Calculated properties

At the OFR2 level, Rb3KH4 [Cmmm] (remark: doubtful) shows an effective mass of electrons of 0.51 m_0.
At the GGA-PBEsol level, SrCaAuP [F-43m, cubic] shows a K0 of 55 GPa.
At the PET-MAD-S 1.6 (machine-learned potential) level, TaPt5 [Cmmm, orthorhombic] (P = 8 GPa) shows an average volume per atom of 15.1 A^3/atom.
At the HSE level, SrGeSeO6 [P312, trigonal] (same cell size and shape as SrGeTeO6) shows a calculated energy band gap of 3.98 eV.
According to GGA-PBEsol, SrPt3O6 [Cmmm, orthorhombic] (remark: without LO-TO splitting) has a highest optical phonon frequency at Γ of 663 cm-1.
According to PET-OMat-S (machine-learned potential), BaSi2 [P4332] (+1.2% biaxial strain in the (001) plane) has an energy relative to the unstrained structure of 1.692 meV atom⁻¹ and a ⟨σ∥⟩ (tension positive) of 0.861 GPa.
At the GGA-PBEsol level, ZrNbV4 [F-43m, cubic] shows a wavenumber of the lowest-lying optical phonon at the Brillouin zone centre (negative if imaginary) of 172.0 cm-1.
At the PBEsol+DMFT level, ordered FeSn0.5Si1.5 [I4mm, tetragonal] shows a largest lasting magnetic moment of any d shell in the paramagnetic regime of 0.361 μB, a largest instantaneous d-shell moment m_inst of 1.657 μB and a quasiparticle mass enhancement 1/Z of 1.488.
According to PET-OMat-S (machine-learned potential), Ba2MgCdAu4Zn4 [C2/m, monoclinic] (remark: without LO-TO splitting) has a highest optical phonon frequency at Γ of 202 cm-1.
According to r²SCAN, Ti2MoRu [P4/mmm, tetragonal] has a D_calc of 8.081 g/cm^3, an average nearest-neighbour interatomic distance of 2.681 Å, an a-axis length of 3.091 Å, a lattice constant c of 6.296 Å and an avg. NN distance at the Ru site (14 neighbors) of 2.857 Å.
At the HSE level, CsKCdO2 [C2/m] shows a calculated minimum direct energy gap of 2.124 eV and a direction-averaged hole mass mh (harmonic mean) of 2.167 m_0.
According to PET-MAD-S 1.6 (machine-learned potential), Y2Ag2Te3Se [Cm, monoclinic] has a K0 of 46 GPa.